We ran r2SCAN on Na2NiO2 in Cmc21 (remark: signs depend on the cell's orientation) and found that its second-harmonic coefficient (d31) is 2.64 pm/V, its second-harmonic coefficient (d33) is 1.70 pm/V and its second-harmonic coefficient (d32) is -0.08 pm/V.
When Nb6FeGa2 in P-62m is calculated with r2SCAN + spin-orbit coupling, the magnetic anisotropy constant is -0.0080 MJ/m³ and the magnetic anisotropy energy is -0.0075 meV per magnetic atom.
We ran r2SCAN+U with HSE06's shift on amorphous Si$_{0.7}$B$_{0.15}$La$_{0.15}$O$_{1.85}$ (remark: a learned potential made the glass) and found that its calculated Tauc gap is 6.778 eV and its refractive index at 633 nm is 1.583.
When K$_{2}$NaNiF$_{6}$ in I4/mmm, tetragonal is calculated with r2SCAN+U, the electron density of states mass is 4.7 m_e, the effective density of conduction states at 300 K is 2.6e+20 per cm³, the hole density of states mass is 6.1 m_e and the effective density of valence states at 300 K is 3.8e+20 per cm³.